Q: What does PBEsol+DMFT give for NbCo$_{3}$S$_{4}$ [P$\bar{4}$3m] (remark: not the ground state)?
A: The largest local d moment surviving at long times in the paramagnet is 1.283 μB and the maximum equal-time d-shell moment is 1.796 μB.

Q: What does PBEsol+DMFT give for half-Heusler TiIrSb (pressurized to 2 GPa)?
A: The largest local d moment surviving at long times in the paramagnet is 0.056 μB and the maximum equal-time d-shell moment is 1.567 μB.

Task: estimate the PBEsol+DMFT result for BaPbNb2N2O4 [I4mm].
Answer: largest local d moment surviving at long times in the paramagnet 0.045 μB and maximum equal-time d-shell moment 1.452 μB

Q: What does PBEsol+DMFT give for RuB$_{2}$ [Pmmn]?
A: The largest local d moment surviving at long times in the paramagnet is 0.000 μB, the maximum equal-time d-shell moment is 1.504 μB and the quasiparticle mass renormalization is 1.071.

Q: What does PBEsol+DMFT give for TiSi [Cmcm]?
A: The largest local d moment surviving at long times in the paramagnet is 0.063 μB, the maximum equal-time d-shell moment is 1.641 μB and the quasiparticle mass renormalization is 1.143.

Task: estimate the PBEsol+DMFT result for AlNb$_{2}$GaSb$_{2}$ [P$\bar{4}$m2].
Answer: largest local d moment surviving at long times in the paramagnet 0.122 μB, maximum equal-time d-shell moment 1.754 μB and quasiparticle mass renormalization 1.100

Task: estimate the PBEsol+DMFT result for TaPd [P4/mmm].
Answer: largest local d moment surviving at long times in the paramagnet 0.022 μB, maximum equal-time d-shell moment 0.827 μB and quasiparticle mass renormalization 1.011

Task: estimate the PBEsol+DMFT result for BaNiRhP$_{2}$ [I$\bar{4}$m2].
Answer: largest local d moment surviving at long times in the paramagnet 0.108 μB, maximum equal-time d-shell moment 1.190 μB and quasiparticle mass renormalization 1.164